DFT results

crystal, case, method, net spin on all the Al atoms [electrons], net spin on all the O atoms [electrons], net spin on all the Sc atoms [electrons]
sapphire (Al2O3), "scandium incorporated on the aluminum sublattice, defect charge +1, electron spin 1/2, point symmetry ~C1", HSE, -0.02, 1.02, 0.00